First-principles data

compound & symmetry & functional & cell volume per atom [Å3/atom] \\
\hline
Ag$_2$Pt$_5$Cu & I4/mmm & PET-OMAD-S (machine-learned potential) & 14.9 \\